DFT results

We ran r2SCAN meta-GGA on hexagonal RbSi (No. 189) (remark: without LO-TO splitting) and found that its highest Γ-point phonon frequency is 618 cm-1.